{"formula": "Pd₂Te₂SeS", "sg": "P3m1", "case": "I_Se defect (site 2 of 2), sublattice concentration 1/6", "xc": "SevenNet-0 (machine-learned potential)", "remark": "doubtful: it includes the strain energy of another functional's geometry", "energy of substitution [eV]": 0.28}
{"formula": "SrAl₄ (100)", "sg": "I4/mmm", "case": "8.8 Å thin film", "xc": "PET-OMat-S (machine-learned potential)", "E_surf [J m-2]": 0.75}
{"formula": "Th₂Ag", "case": "(101) film, ≈9 Å thick, Ag → Au substitution at the outermost Ag sites", "xc": "PBEsol", "mean nearest-neighbor separation [Å]": 3.026, "out-of-plane distance between the outermost atoms [Å]": 7.266, "nearest-neighbor distance between a substituted site and the rest of the film [Å]": 2.958}
{"formula": "RuRhAl₂ (110)", "sg": "P4/mmm", "case": "8.5 Å thin film", "xc": "SevenNet-0 (machine-learned potential)", "E_surf [J m-2]": 2.11}